Relaxed structures from a DFT study of Sc on Pd's site at the 1/2⟨110⟩ edge dislocation in Pd (Fm-3m)

They can include metastable forms and reference structures, such as a clean host or a free molecule. Learned potentials proposed many of the starting structures, and made any amorphous part.

The defect in the dipole's cell (Pd743Sc), relaxed in PBEsol with the first 502 atoms held:
744
Lattice="42.7653 0 0 0.0709 26.8455 2.3746 0 0 9.4982" pbc="T T T"
Pd 17.099 1.223 0.717
Pd 42.672 1.163 0.729
Pd 2.759 1.301 0.702
Pd 5.615 1.403 0.681
Pd 8.49 1.445 0.675
Pd 11.375 1.429 0.677
Pd 14.242 1.353 0.69
Pd 28.56 7.422 0.691
Pd 31.296 7.415 0.692
Pd 34.032 7.45 0.688
Pd 25.825 7.469 0.686
Pd 36.768 7.527 0.678
Pd 23.094 7.56 0.677
Pd 17.703 7.836 0.699
Pd 2.09 7.926 0.721
Pd 34.149 0.783 0.792
Pd 36.985 0.884 0.775
Pd 39.826 1.018 0.753
Pd 15.075 7.994 0.783
Pd 4.701 8.055 0.832
Pd 12.482 8.064 0.921
Pd 9.889 8.043 1.013
Pd 7.291 8.064 0.969
Pd 1.243 3.424 1.444
Pd 15.761 3.484 1.424
Pd 4.111 3.552 1.403
Pd 7.01 3.616 1.367
Pd 9.948 3.619 1.358
Pd 12.875 3.589 1.381
Pd 29.904 2.946 1.537
Pd 27.099 2.981 1.532
Pd 32.707 2.965 1.535
Pd 35.514 3.035 1.523
Pd 24.288 3.066 1.517
Pd 38.33 3.146 1.502
Pd 21.464 3.19 1.493
Pd 18.623 3.336 1.463
Pd 41.16 3.28 1.475
Pd 32.646 9.678 1.485
Pd 35.349 9.732 1.488
Pd 38.043 9.832 1.492
Pd 19.187 10.027 1.525
Pd 40.721 9.968 1.505
Pd 0.616 10.122 1.538
Pd 16.535 10.191 1.566
Pd 3.267 10.27 1.586
Pd 5.924 10.349 1.65
Pd 13.882 10.313 1.624
Pd 37.923 16.639 1.573
Pd 40.577 16.795 1.613
Pd 0.483 16.94 1.633
Pd 3.171 17.056 1.639
Pd 5.872 17.128 1.643
Pd 11.281 17.143 1.644
Pd 13.982 17.092 1.639
Pd 8.577 17.154 1.645
Pd 11.226 10.348 1.686
Pd 8.577 10.352 1.699
Pd 8.475 5.786 1.98
Pd 11.438 5.781 2
Pd 14.426 5.729 2.107
Pd 5.493 5.775 2.059
Pd 39.642 5.413 2.242
Pd 20.17 5.457 2.229
Pd 42.453 5.544 2.21
Pd 17.334 5.599 2.187
Pd 2.546 5.68 2.16
Pd 25.754 5.236 2.28
Pd 28.529 5.183 2.29
Pd 31.3 5.176 2.292
Pd 34.073 5.216 2.284
Pd 22.97 5.331 2.259
Pd 36.852 5.298 2.267
Pd 36.66 12.037 2.307
Pd 39.332 12.167 2.324
Pd 41.996 12.32 2.348
Pd 4.317 26.004 2.342
Pd 12.827 26.043 2.337
Pd 7.152 26.075 2.332
Pd 9.99 26.089 2.332
Pd 1.894 12.47 2.375
Pd 15.253 12.525 2.39
Pd 4.564 12.58 2.404
Pd 7.238 12.622 2.434
Pd 9.909 12.623 2.443
Pd 12.581 12.602 2.422
Pd 39.099 18.989 2.442
Pd 4.473 19.346 2.444
Pd 7.209 19.397 2.438
Pd 9.945 19.406 2.438
Pd 12.681 19.374 2.441
Pd 35.701 25.475 2.435
Pd 38.553 25.603 2.409
Pd 41.402 25.748 2.385
Pd 1.48 25.888 2.362
Pd 15.665 25.943 2.352
Pd 41.786 19.131 2.461
Pd 1.74 19.254 2.455
Pd 9.933 1.444 3.05
Pd 21.734 7.62 3.048
Pd 38.132 7.58 3.047
Pd 40.849 7.706 3.042
Pd 38.405 0.949 3.139
Pd 18.526 1.148 3.105
Pd 41.248 1.09 3.115
Pd 1.333 1.235 3.09
Pd 15.671 1.293 3.078
Pd 4.186 1.359 3.065
Pd 7.05 1.432 3.051
Pd 12.811 1.399 3.056
Pd 27.192 7.44 3.064
Pd 29.928 7.414 3.066
Pd 32.664 7.428 3.065
Pd 24.458 7.51 3.056
Pd 35.4 7.484 3.058
Pd 0.767 7.849 3.065
Pd 19.036 7.759 3.056
Pd 16.382 7.917 3.107
Pd 3.401 8 3.143
Pd 37.971 14.367 3.131
Pd 32.732 0.751 3.17
Pd 35.567 0.828 3.159
Pd 13.777 8.047 3.224
Pd 40.634 14.519 3.158
Pd 0.533 14.671 3.181
Pd 3.207 14.797 3.197
Pd 13.942 14.833 3.203
Pd 5.89 14.87 3.212
Pd 8.575 14.893 3.223
Pd 11.259 14.882 3.219
Pd 3.027 21.535 3.233
Pd 5.805 21.612 3.218
Pd 8.577 21.646 3.212
Pd 11.348 21.633 3.215
Pd 14.124 21.575 3.226
Pd 5.997 8.076 3.279
Pd 37.345 21.156 3.336
Pd 40.196 21.293 3.289
Pd 0.238 21.423 3.258
Pd 8.589 8.047 3.383
Pd 11.187 8.053 3.356
Pd 8.476 3.621 3.733
Pd 11.417 3.611 3.74
Pd 17.194 3.412 3.819
Pd 42.581 3.352 3.835
Pd 2.674 3.493 3.799
Pd 14.322 3.546 3.776
Pd 5.555 3.595 3.758
Pd 31.305 2.949 3.912
Pd 25.695 3.018 3.901
Pd 28.502 2.957 3.91
Pd 34.11 2.994 3.905
Pd 22.878 3.124 3.88
Pd 36.921 3.086 3.888
Pd 39.743 3.211 3.863
Pd 20.046 3.261 3.853
Pd 33.998 9.699 3.861
Pd 36.698 9.776 3.864
Pd 39.384 9.897 3.871
Pd 42.053 10.044 3.894
Pd 17.86 10.109 3.918
Pd 1.941 10.2 3.935
Pd 4.595 10.321 3.991
Pd 12.553 10.34 4.032
Pd 15.209 10.262 3.968
Pd 39.249 16.718 3.97
Pd 41.91 16.87 4
Pd 1.825 17.003 4.012
Pd 4.52 17.098 4.015
Pd 7.224 17.146 4.019
Pd 12.632 17.124 4.016
Pd 9.929 17.153 4.02
Pd 41.49 23.557 4.024
Pd 1.553 23.69 3.998
Pd 15.594 23.741 3.99
Pd 4.367 23.796 3.978
Pd 12.782 23.831 3.973
Pd 7.174 23.86 3.968
Pd 9.977 23.872 3.967
Pd 9.901 10.349 4.076
Pd 7.252 10.355 4.055
Pd 38.644 23.414 4.054
Pd 6.989 5.788 4.382
Pd 9.954 5.783 4.352
Pd 12.933 5.767 4.423
Pd 4.006 5.738 4.491
Pd 15.892 5.67 4.529
Pd 24.363 5.279 4.645
Pd 21.572 5.391 4.62
Pd 38.245 5.352 4.63
Pd 18.758 5.527 4.585
Pd 41.043 5.477 4.601
Pd 1.108 5.613 4.563
Pd 27.142 5.204 4.661
Pd 29.914 5.174 4.666
Pd 32.686 5.19 4.664
Pd 35.461 5.252 4.652
Pd 35.319 11.989 4.675
Pd 37.998 12.097 4.69
Pd 40.665 12.242 4.71
Pd 0.562 12.397 4.736
Pd 42.824 25.82 4.747
Pd 17.086 25.878 4.738
Pd 2.899 25.951 4.726
Pd 5.735 26.046 4.71
Pd 14.246 25.999 4.718
Pd 8.571 26.089 4.706
Pd 11.409 26.073 4.708
Pd 3.228 12.533 4.763
Pd 16.587 12.46 4.75
Pd 5.901 12.609 4.794
Pd 8.574 12.625 4.817
Pd 11.244 12.617 4.81
Pd 13.917 12.572 4.78
Pd 37.772 18.913 4.79
Pd 40.437 19.062 4.831
Pd 0.378 19.195 4.834
Pd 3.105 19.305 4.824
Pd 14.048 19.342 4.819
Pd 5.841 19.377 4.815
Pd 8.577 19.406 4.812
Pd 11.313 19.395 4.813
Pd 37.128 25.535 4.797
Pd 39.978 25.675 4.771
Pd 5.615 1.403 5.43
Pd 8.49 1.445 5.424
Pd 11.375 1.429 5.426
Pd 14.242 1.353 5.44
Pd 28.56 7.422 5.44
Pd 31.296 7.415 5.441
Pd 34.032 7.45 5.437
Pd 25.825 7.469 5.435
Pd 36.768 7.527 5.427
Pd 23.094 7.56 5.426
Pd 39.493 7.641 5.417
Pd 20.381 7.686 5.423
Pd 17.703 7.836 5.448
Pd 42.196 7.776 5.423
Pd 34.149 0.783 5.541
Pd 36.985 0.884 5.524
Pd 39.826 1.018 5.502
Pd 17.099 1.223 5.466
Pd 42.672 1.163 5.478
Pd 2.759 1.301 5.452
Pd 2.09 7.926 5.47
Pd 15.075 7.994 5.532
Pd 36.638 14.301 5.492
Pd 39.303 14.441 5.519
Pd 41.965 14.597 5.545
Pd 4.701 8.055 5.581
Pd 1.869 14.739 5.564
Pd 4.548 14.841 5.579
Pd 15.282 14.788 5.569
Pd 7.233 14.886 5.593
Pd 9.917 14.891 5.597
Pd 12.601 14.864 5.586
Pd 41.603 21.359 5.647
Pd 1.634 21.482 5.619
Pd 4.417 21.579 5.599
Pd 7.191 21.635 5.588
Pd 9.963 21.645 5.587
Pd 12.735 21.609 5.594
Pd 7.291 8.064 5.718
Pd 12.482 8.064 5.67
Pd 38.778 21.224 5.683
Pd 9.889 8.043 5.763
Pd 7.01 3.616 6.116
Pd 9.948 3.619 6.107
Pd 12.875 3.589 6.13
Pd 21.464 3.19 6.242
Pd 18.623 3.336 6.212
Pd 41.16 3.28 6.225
Pd 1.243 3.424 6.193
Pd 15.761 3.484 6.173
Pd 4.111 3.552 6.153
Pd 32.646 9.678 6.234
Pd 35.349 9.732 6.237
Pd 38.043 9.832 6.241
Pd 29.904 2.946 6.286
Pd 27.099 2.981 6.281
Pd 32.707 2.965 6.284
Pd 35.514 3.035 6.272
Pd 24.288 3.066 6.266
Pd 38.33 3.146 6.251
Pd 19.187 10.027 6.274
Pd 40.721 9.968 6.254
Pd 0.616 10.122 6.287
Pd 16.535 10.191 6.316
Pd 3.267 10.27 6.336
Pd 37.923 16.639 6.322
Pd 5.771 23.834 6.346
Pd 8.575 23.873 6.341
Pd 11.379 23.858 6.343
Pd 5.924 10.349 6.399
Pd 11.226 10.348 6.435
Pd 13.882 10.313 6.373
Pd 8.577 10.352 6.448
Pd 40.577 16.795 6.362
Pd 0.483 16.94 6.382
Pd 3.171 17.056 6.388
Pd 5.872 17.128 6.392
Pd 11.281 17.143 6.393
Pd 13.982 17.092 6.388
Pd 8.577 17.154 6.395
Pd 37.213 23.344 6.448
Pd 40.069 23.486 6.413
Pd 0.141 23.626 6.385
Pd 2.961 23.748 6.362
Pd 14.187 23.792 6.355
Pd 8.475 5.786 6.729
Pd 11.438 5.781 6.749
Pd 5.493 5.775 6.808
Pd 17.334 5.599 6.937
Pd 2.546 5.68 6.909
Pd 14.426 5.729 6.856
Pd 25.754 5.236 7.029
Pd 28.529 5.183 7.039
Pd 31.3 5.176 7.041
Pd 34.073 5.216 7.034
Pd 22.97 5.331 7.008
Pd 36.852 5.298 7.016
Pd 39.642 5.413 6.991
Pd 20.17 5.457 6.978
Pd 42.453 5.544 6.959
Pd 36.66 12.037 7.057
Pd 39.332 12.167 7.073
Pd 41.996 12.32 7.097
Pd 1.894 12.47 7.124
Pd 15.253 12.525 7.139
Pd 41.402 25.748 7.134
Pd 1.48 25.888 7.111
Pd 15.665 25.943 7.102
Pd 4.317 26.004 7.091
Pd 12.827 26.043 7.086
Pd 7.152 26.075 7.082
Pd 9.99 26.089 7.081
Pd 4.564 12.58 7.153
Pd 7.238 12.622 7.183
Pd 9.909 12.623 7.192
Pd 12.581 12.602 7.171
Pd 39.099 18.989 7.191
Pd 41.786 19.131 7.21
Pd 1.74 19.254 7.204
Pd 4.473 19.346 7.193
Pd 7.209 19.397 7.187
Pd 9.945 19.406 7.187
Pd 12.681 19.374 7.19
Pd 35.701 25.475 7.185
Pd 38.553 25.603 7.159
Pd 1.333 1.235 7.839
Pd 15.671 1.293 7.827
Pd 4.186 1.359 7.814
Pd 7.05 1.432 7.799
Pd 9.933 1.444 7.799
Pd 12.811 1.399 7.805
Pd 27.192 7.44 7.813
Pd 29.928 7.414 7.815
Pd 32.664 7.428 7.814
Pd 24.458 7.51 7.805
Pd 35.4 7.484 7.807
Pd 21.734 7.62 7.797
Pd 38.132 7.58 7.796
Pd 40.849 7.706 7.791
Pd 0.767 7.849 7.814
Pd 19.036 7.759 7.804
Pd 32.732 0.751 7.919
Pd 35.567 0.828 7.908
Pd 38.405 0.949 7.887
Pd 18.526 1.148 7.854
Pd 41.248 1.09 7.864
Pd 16.382 7.917 7.856
Pd 3.401 8 7.892
Pd 37.971 14.367 7.88
Pd 40.634 14.519 7.907
Pd 0.533 14.671 7.93
Pd 3.207 14.797 7.946
Pd 13.777 8.047 7.973
Pd 5.997 8.076 8.028
Pd 13.942 14.833 7.953
Pd 5.89 14.87 7.961
Pd 8.575 14.893 7.972
Pd 11.259 14.883 7.968
Pd 40.196 21.293 8.038
Pd 0.238 21.423 8.007
Pd 3.027 21.535 7.982
Pd 5.805 21.612 7.967
Pd 8.577 21.646 7.961
Pd 11.348 21.633 7.964
Pd 14.124 21.575 7.975
Pd 8.589 8.047 8.132
Pd 11.187 8.053 8.105
Pd 37.345 21.156 8.085
Pd 2.674 3.493 8.548
Pd 14.322 3.546 8.525
Pd 5.555 3.595 8.507
Pd 8.476 3.621 8.482
Pd 11.417 3.611 8.489
Pd 22.878 3.124 8.629
Pd 36.921 3.086 8.637
Pd 39.743 3.211 8.612
Pd 20.046 3.261 8.602
Pd 17.194 3.412 8.568
Pd 42.581 3.352 8.584
Pd 33.998 9.699 8.61
Pd 36.698 9.776 8.613
Pd 39.384 9.897 8.62
Pd 42.053 10.044 8.642
Pd 31.305 2.949 8.66
Pd 25.695 3.018 8.65
Pd 28.502 2.957 8.659
Pd 34.11 2.994 8.654
Pd 17.86 10.109 8.667
Pd 1.941 10.2 8.684
Pd 4.595 10.321 8.74
Pd 15.209 10.262 8.717
Pd 39.249 16.718 8.719
Pd 41.91 16.87 8.749
Pd 1.553 23.69 8.748
Pd 15.594 23.741 8.739
Pd 4.367 23.796 8.727
Pd 12.782 23.831 8.722
Pd 7.174 23.86 8.717
Pd 9.977 23.872 8.716
Pd 9.901 10.349 8.825
Pd 12.553 10.34 8.781
Pd 7.252 10.355 8.804
Pd 1.825 17.003 8.761
Pd 4.52 17.098 8.764
Pd 7.224 17.146 8.768
Pd 12.632 17.124 8.765
Pd 9.929 17.153 8.769
Pd 38.644 23.414 8.804
Pd 41.49 23.557 8.773
Pd 6.989 5.788 9.131
Pd 9.954 5.783 9.101
Pd 4.006 5.738 9.24
Pd 12.933 5.767 9.172
Pd 18.758 5.527 9.334
Pd 1.108 5.613 9.312
Pd 15.892 5.67 9.278
Pd 27.142 5.204 9.41
Pd 29.914 5.174 9.415
Pd 32.686 5.19 9.413
Pd 24.363 5.279 9.394
Pd 35.461 5.252 9.401
Pd 21.572 5.391 9.368
Pd 38.245 5.352 9.379
Pd 41.043 5.477 9.35
Pd 35.319 11.989 9.424
Pd 37.998 12.097 9.438
Pd 40.665 12.242 9.459
Pd 0.562 12.397 9.485
Pd 3.228 12.533 9.512
Pd 16.587 12.46 9.499
Pd 5.901 12.609 9.543
Pd 13.917 12.572 9.529
Pd 37.772 18.913 9.539
Pd 37.128 25.535 9.546
Pd 39.978 25.675 9.52
Pd 42.824 25.82 9.496
Pd 17.086 25.878 9.487
Pd 2.899 25.951 9.474
Pd 5.735 26.046 9.459
Pd 14.246 25.999 9.467
Pd 8.571 26.089 9.455
Pd 11.409 26.073 9.457
Pd 8.574 12.625 9.566
Pd 11.244 12.617 9.559
Pd 40.437 19.062 9.58
Pd 0.378 19.195 9.583
Pd 3.105 19.305 9.573
Pd 14.048 19.342 9.568
Pd 5.841 19.377 9.564
Pd 8.577 19.406 9.561
Pd 11.313 19.395 9.562
Pd 39.493 7.641 10.166
Pd 20.381 7.686 10.172
Pd 42.196 7.776 10.172
Pd 36.638 14.301 10.241
Pd 39.303 14.441 10.268
Pd 41.965 14.597 10.294
Pd 1.869 14.739 10.313
Pd 4.548 14.841 10.328
Pd 15.282 14.788 10.318
Pd 7.233 14.886 10.342
Pd 9.917 14.891 10.346
Pd 12.601 14.864 10.335
Pd 4.417 21.579 10.348
Pd 7.191 21.635 10.337
Pd 9.963 21.645 10.336
Pd 12.735 21.609 10.343
Pd 38.778 21.224 10.432
Pd 41.603 21.359 10.396
Pd 1.634 21.482 10.368
Pd 0.141 23.626 11.134
Pd 2.961 23.748 11.111
Pd 5.771 23.834 11.095
Pd 14.187 23.792 11.104
Pd 8.575 23.873 11.09
Pd 11.379 23.858 11.092
Pd 37.213 23.344 11.197
Pd 40.069 23.486 11.162
Pd 19.952 1.071 0.744
Pd 28.477 0.746 0.796
Pd 31.317 0.736 0.798
Pd 25.638 0.811 0.788
Pd 22.798 0.927 0.769
Pd 27.238 9.691 1.488
Pd 29.941 9.665 1.484
Pd 24.54 9.76 1.494
Pd 21.854 9.873 1.503
Pd 24.652 16.549 1.527
Pd 27.307 16.492 1.463
Pd 35.271 16.508 1.518
Pd 21.997 16.683 1.578
Pd 19.34 16.849 1.613
Pd 16.669 16.992 1.63
Pd 28.651 18.776 2.135
Pd 31.283 18.768 2.129
Pd 33.87 18.746 2.241
Sc 26.052 18.817 2.242
Pd 28.609 11.935 2.285
Pd 31.293 11.928 2.281
Pd 25.926 11.983 2.3
Pd 33.978 11.957 2.293
Pd 23.247 12.073 2.317
Pd 20.579 12.219 2.335
Pd 17.918 12.383 2.361
Pd 36.462 18.836 2.372
Pd 23.466 18.869 2.38
Pd 20.8 19.039 2.442
Pd 15.41 19.299 2.449
Pd 24.217 25.512 2.43
Pd 21.362 25.651 2.403
Pd 18.51 25.804 2.376
Pd 18.119 19.185 2.456
Pd 27.08 25.418 2.45
Pd 29.966 25.384 2.457
Pd 32.843 25.395 2.454
Pd 21.376 0.997 3.133
Pd 27.286 14.222 3.077
Pd 29.956 14.198 3.059
Pd 32.628 14.2 3.072
Pd 35.302 14.249 3.103
Pd 24.613 14.286 3.11
Pd 21.946 14.413 3.137
Pd 29.898 0.733 3.173
Pd 27.058 0.77 3.167
Pd 24.219 0.864 3.155
Pd 19.284 14.576 3.163
Pd 16.618 14.727 3.185
Pd 22.572 21.197 3.327
Pd 19.715 21.345 3.282
Pd 16.908 21.477 3.25
Pd 34.411 21.052 3.432
Pd 28.47 21.046 3.52
Pd 31.427 21.034 3.523
Pd 25.525 21.091 3.459
Pd 28.636 16.482 3.809
Pd 31.287 16.468 3.807
Pd 25.888 9.72 3.865
Pd 28.589 9.675 3.86
Pd 31.293 9.668 3.858
Pd 23.194 9.812 3.871
Pd 20.518 9.948 3.886
Pd 25.982 16.51 3.866
Pd 33.943 16.475 3.861
Pd 23.326 16.608 3.927
Pd 36.598 16.565 3.922
Pd 20.67 16.768 3.972
Pd 18.007 16.926 3.998
Pd 15.327 17.048 4.01
Pd 21.267 23.462 4.047
Pd 18.422 23.613 4.015
Pd 27.035 23.241 4.137
Pd 32.888 23.207 4.136
Pd 24.119 23.331 4.089
Pd 35.78 23.281 4.095
Pd 29.961 23.208 4.153
Pd 29.969 18.779 4.485
Pd 32.569 18.752 4.547
Pd 27.365 18.764 4.554
Pd 29.95 11.93 4.655
Pd 32.635 11.937 4.66
Pd 24.585 12.017 4.683
Pd 27.267 11.952 4.665
Pd 21.912 12.143 4.7
Pd 19.248 12.302 4.722
Pd 24.763 18.808 4.7
Pd 35.16 18.775 4.686
Pd 22.142 18.959 4.784
Pd 19.475 19.115 4.828
Pd 16.771 19.247 4.829
Pd 28.524 25.396 4.828
Pd 31.408 25.381 4.832
Pd 34.275 25.427 4.821
Pd 25.644 25.458 4.817
Pd 22.783 25.583 4.795
Pd 19.934 25.728 4.764
Pd 28.621 14.204 5.439
Pd 31.291 14.196 5.436
Pd 28.476 0.744 5.545
Pd 31.316 0.734 5.547
Pd 25.638 0.81 5.537
Pd 22.799 0.925 5.519
Pd 19.952 1.072 5.494
Pd 25.948 14.229 5.475
Pd 33.965 14.217 5.461
Pd 23.278 14.339 5.499
Pd 20.615 14.494 5.525
Pd 17.953 14.656 5.549
Pd 18.309 21.414 5.639
Pd 15.515 21.53 5.612
Pd 24.008 21.132 5.747
Pd 21.132 21.272 5.675
Pd 35.891 21.094 5.751
Pd 26.993 21.05 5.866
Pd 29.954 21.036 5.903
Pd 32.914 21.033 5.863
Pd 27.238 9.69 6.236
Pd 29.942 9.666 6.232
Pd 24.539 9.757 6.242
Pd 27.31 16.479 6.208
Pd 29.962 16.472 6.175
Pd 32.612 16.465 6.204
Pd 21.853 9.874 6.251
Pd 24.651 16.539 6.274
Pd 35.27 16.509 6.268
Pd 21.998 16.685 6.325
Pd 19.343 16.851 6.362
Pd 16.671 16.993 6.38
Pd 22.695 23.388 6.445
Pd 19.842 23.539 6.406
Pd 17.006 23.681 6.376
Pd 28.49 23.213 6.517
Pd 31.425 23.201 6.523
Pd 34.338 23.233 6.492
Pd 25.57 23.259 6.483
Pd 28.678 18.767 6.891
Pd 31.273 18.769 6.878
Pd 28.609 11.934 7.033
Pd 31.293 11.928 7.029
Pd 33.978 11.957 7.042
Pd 33.863 18.746 6.989
Pd 26.068 18.763 6.997
Pd 25.925 11.972 7.051
Pd 23.247 12.072 7.066
Pd 20.578 12.219 7.084
Pd 17.917 12.383 7.11
Pd 36.461 18.836 7.121
Pd 23.45 18.875 7.118
Pd 18.509 25.805 7.125
Pd 20.817 19.041 7.192
Pd 18.13 19.185 7.205
Pd 15.411 19.3 7.198
Pd 27.079 25.417 7.193
Pd 29.962 25.379 7.205
Pd 32.842 25.394 7.203
Pd 24.216 25.51 7.18
Pd 21.36 25.653 7.155
Pd 27.285 14.212 7.828
Pd 29.957 14.195 7.807
Pd 32.628 14.2 7.821
Pd 29.896 0.732 7.921
Pd 27.057 0.77 7.917
Pd 24.22 0.863 7.904
Pd 21.377 0.996 7.881
Pd 35.302 14.249 7.852
Pd 24.612 14.278 7.862
Pd 21.944 14.41 7.886
Pd 19.284 14.577 7.912
Pd 16.618 14.728 7.934
Pd 19.717 21.346 8.032
Pd 16.91 21.476 7.999
Pd 22.565 21.197 8.085
Pd 25.497 21.07 8.18
Pd 34.409 21.051 8.182
Pd 28.481 21.04 8.26
Pd 31.426 21.032 8.272
Pd 25.887 9.718 8.614
Pd 28.589 9.671 8.608
Pd 31.294 9.666 8.607
Pd 23.194 9.809 8.62
Pd 20.517 9.946 8.634
Pd 25.981 16.5 8.618
Pd 28.636 16.47 8.563
Pd 31.285 16.467 8.559
Pd 33.941 16.475 8.61
Pd 23.322 16.6 8.678
Pd 36.598 16.565 8.671
Pd 20.672 16.77 8.722
Pd 18.009 16.926 8.747
Pd 15.327 17.048 8.758
Pd 24.137 23.313 8.84
Pd 35.779 23.28 8.844
Pd 21.269 23.462 8.799
Pd 18.422 23.613 8.765
Pd 27.024 23.234 8.869
Pd 29.954 23.205 8.9
Pd 32.886 23.207 8.885
Pd 29.969 18.774 9.247
Pd 27.365 18.766 9.299
Pd 32.569 18.752 9.297
Pd 27.267 11.949 9.415
Pd 29.953 11.922 9.402
Pd 32.636 11.936 9.409
Pd 24.586 12.017 9.433
Pd 21.909 12.133 9.447
Pd 24.764 18.792 9.439
Pd 35.16 18.774 9.434
Pd 19.247 12.3 9.471
Pd 22.146 18.959 9.546
Pd 22.79 25.576 9.541
Pd 19.935 25.728 9.514
Pd 19.478 19.116 9.578
Pd 16.772 19.246 9.576
Pd 28.518 25.391 9.577
Pd 31.403 25.379 9.579
Pd 34.274 25.426 9.57
Pd 25.647 25.455 9.566
Pd 25.95 14.246 10.219
Pd 28.627 14.19 10.185
Pd 31.293 14.193 10.185
Pd 33.965 14.217 10.21
Pd 23.272 14.325 10.245
Pd 20.613 14.492 10.273
Pd 17.952 14.656 10.298
Pd 21.137 21.272 10.43
Pd 18.309 21.413 10.389
Pd 15.515 21.53 10.36
Pd 24.037 21.129 10.502
Pd 35.892 21.094 10.5
Pd 32.913 21.033 10.612
Pd 27.029 21.062 10.601
Pd 29.956 21.039 10.656
Pd 29.96 16.47 10.926
Pd 32.613 16.464 10.953
Pd 17.006 23.681 11.125
Pd 34.338 23.233 11.24
Pd 25.582 23.261 11.239
Pd 22.701 23.385 11.19
Pd 19.843 23.538 11.154
Pd 28.497 23.223 11.276
Pd 31.426 23.203 11.272
